Simulation summary

Within r2SCAN with HSE06 band edges, Vac_S in stannite CuZn₂InS₄ in #121 (Δμ at the growth limit of lowest defect ΔHf) (remark: further charges may be stable) is found to have a defect formation energy E^f for a mid-gap Fermi level of 1.80 eV.

Within r2SCAN+U+rVV10, orthorhombic TiBr₂F in #71 is found to have a theoretical bandgap in the monolayer limit of 1.71 eV and a theoretical Eg,dir (monolayer) of 1.84 eV.

Within DFT (r2SCAN), a (001) slab of orthorhombic TaCoP in #62 (top layer Co, then P) is found to have a specific surface energy of 2.40 J m⁻².

Ta_Ga in tetragonal Sr₂GaTaO₆ in #87 was studied in r2SCAN with HSE06 band edges (remark: further charges may be stable), where its emission FWHM at 300 K for hole capture in charge state +1 equals 0.65 eV.

A (101) slab of tetragonal Pd₅ZnSe in #123 (top layer Pd, then Pd and Pd) was studied in DFT (r2SCAN), where its work function Φ equals 4.45 eV.

N on Br's site in ThNBr in P4/nmm (in the growth that favours it most) was studied in r2SCAN+rVV10 with HSE06 band edges (remark: further charges may be stable), where its defect formation energy E^f for a mid-gap Fermi level equals 2.68 eV.

Within r2SCAN with HSE06 band edges, Cu_In in orthorhombic CuInHfS₄ in #74 (remark: further charges may be stable) is found to have a number of unpaired electrons (q = 0) of 0.00, a number of unpaired electrons (q = -1) of 1 and a number of unpaired electrons (q = -2) of 0.00.

Within r2SCAN+rVV10, a (0001) slab of trigonal Ta₂CSe₂ in #164 (top layer Se, then Ta) is found to have a specific surface energy of 0.21 J m⁻².